compound, symmetry, theory, distance to the next valence band [eV]
SrKPSe4, No. 11, r2SCAN+rVV10, 0.11